{"compound": "Fm-3m Co2MnSi(111) on P63mc ZnS(0001)A [4H polytype]", "method": "r2SCAN+rVV10 with HSE06 band edges", "remark": "this method failed a lab check: a barrier's change between two metals on one substrate", "n-type barrier height [eV]": 1.02, "p-type barrier height [eV]": 2.42}
{"compound": "P-6m2 ZrTe(10-10) on Fm-3m NaCl(100), fit 2", "method": "r2SCAN+rVV10 with HSE06 band edges", "remark": "this method failed a lab check: a barrier's change between two metals on one substrate", "n-type barrier height [eV]": 3.53, "p-type barrier height [eV]": 3.15}
{"compound": "P-3m1 La2O3(0001) on Fm-3m CeO2(111)", "method": "r2SCAN+rVV10", "work of interfacial separation [J m-2]": 1.92, "shortest interfacial contact distance [Å]": 2.40, "interface dipole [eV]": -0.833}
{"compound": "TiO2(101) [I41/amd]/MgB9N(10-11) junction", "method": "r2SCAN+rVV10 with HSE06 band edges", "VBM of the film relative to the substrate [eV]": -2.06, "CBM of the film relative to the substrate [eV]": -0.818}
{"compound": "FeSi(100) with a SnS2(0001) overlayer", "method": "r2SCAN+rVV10", "work of interfacial separation [J m-2]": 1.45, "shortest interfacial contact distance [Å]": 2.14, "interface dipole [eV]": 1.14}
{"compound": "Sr2SnS4(010)/ZnAl2S4(110) junction", "method": "r2SCAN+rVV10 with HSE06 band edges", "VBM of the film relative to the substrate [eV]": 0.137, "CBM of the film relative to the substrate [eV]": 0.311}
{"compound": "cubic CuI(111)A/Bi2Se3(0001) junction", "method": "r2SCAN+rVV10 with HSE06 band edges", "VBM of the film relative to the substrate [eV]": 0.336, "CBM of the film relative to the substrate [eV]": 2.67}
{"compound": "Sc2Te3(001)/AlInAs2(100) [zincblende (110)] junction", "method": "r2SCAN+rVV10 with HSE06 band edges", "VBM of the film relative to the substrate [eV]": 0.435, "CBM of the film relative to the substrate [eV]": -0.634}
{"compound": "Hf4Os3Zn", "space_group": "R-3m", "method": "DFT (r2SCAN)", "density ρ [g/cm^3]": 16.23, "energy relative to the most stable decomposition products [meV per atom]": 13, "E_coh [eV per atom]": 7.05, "N(EF) [per eV per atom]": 0.15}
{"compound": "Ru(10-11)/ZrSiO4(110) stack", "method": "r2SCAN+rVV10 with HSE06 band edges", "remark": "this method failed a lab check: a barrier's change between two metals on one substrate", "n-type barrier height [eV]": 2.12, "p-type barrier height [eV]": 4.37}
{"compound": "InAs/AlSb0.625As0.375 heterojunction, coherently strained to (001)-oriented In0.64Al0.36As", "method": "HSE06 with spin–orbit coupling", "CBM of the second layer relative to the first layer [eV]": 1.15, "VBM of the first layer relative to the second layer [eV]": 0.0196, "computed band gap Eg of the first layer [eV]": 0.318, "computed band gap Eg of the second layer [eV]": 1.49}
{"compound": "Ti2Be", "space_group": "I4/mcm", "method": "DFT (r2SCAN)", "density ρ [g/cm^3]": 4.13, "energy relative to the most stable decomposition products [meV per atom]": 48, "E_coh [eV per atom]": 4.47, "N(EF) [per eV per atom]": 0.46}
{"compound": "Ta4CN", "space_group": "P21/c", "method": "r2SCAN+rVV10", "DFT (r2SCAN+rVV10) work of adhesion to the copper (111) surface [J m-2]": 3.25, "interfacial energy γ with the copper (111) surface calculated using r2SCAN+rVV10 [J m-2]": 1.68, "Wad/W_coh with Cu(111) (r²SCAN+rVV10)": 0.87}
{"compound": "Sc6Hf2N", "space_group": "Fm-3m", "method": "DFT (PBEsol)", "modulus of rigidity [GPa]": 13, "Young modulus [GPa]": 36}
{"compound": "WSSe on antimonene", "method": "HSE06 with r2SCAN's spin-orbit shift", "computed band gap Eg of the bottom layer [eV]": 1.47, "computed band gap Eg of the top layer [eV]": 1.90}
{"compound": "CaCdAsF", "space_group": "P4/nmm", "method": "r2SCAN+rVV10", "bulk modulus K [GPa]": 62}
{"compound": "Sc6Al2N", "space_group": "Fm-3m", "method": "DFT (r2SCAN)", "cell volume per atom [Å³/atom]": 19.4}
{"compound": "V2AlC(0001)/Ag2BaS2(0001) stack", "method": "r2SCAN+rVV10 with HSE06 band edges", "remark": "this method failed a lab check: a barrier's change between two metals on one substrate", "n-type barrier height [eV]": -0.0207, "p-type barrier height [eV]": 2.01}
{"compound": "SrSi6N8(010) with an Ir(111) overlayer", "method": "r2SCAN+rVV10", "remark": "this method failed a lab check: work of separation", "work of interfacial separation [J m-2]": 3.18}
{"compound": "CaTiO3(010) with a SrTiN2(001) overlayer", "method": "r2SCAN+rVV10", "work of interfacial separation [J m-2]": 2.96, "shortest interfacial contact distance [Å]": 2.09, "interface dipole [eV]": -3.02}
{"compound": "LaSi2 on InAlP2(001)", "method": "r2SCAN with HSE06 band edges", "remark": "this method failed a lab check: a barrier's change between two contacts on one III–V crystal; this method failed a lab check: a barrier's change between two nitrides or other such compounds on Si or Ge", "n-type barrier height [eV]": 1.04, "p-type barrier height [eV]": 1.19}
{"compound": "ordered NaBiZr0.5Ti1.5O6", "space_group": "P4", "method": "DFT (r2SCAN)", "net spin moment [Bohr magnetons per atom]": 0.00}
{"compound": "β-Al0.5In0.25Ga1.25O3/β-AlIn0.5Ga0.5O3 on β-AlIn0.5Ga0.5O3(−201)", "method": "a dielectric-dependent hybrid with spin–orbit coupling", "CBM of the second layer relative to the first layer [eV]": 0.0956, "computed band gap Eg of the first layer [eV]": 5.06, "computed band gap Eg of the second layer [eV]": 5.14}
{"compound": "NbRu(110)/InF3(0001) stack", "method": "r2SCAN+rVV10 with HSE06 band edges", "remark": "this method failed a lab check: a barrier's change between two metals on one substrate", "n-type barrier height [eV]": 0.651, "p-type barrier height [eV]": 5.79}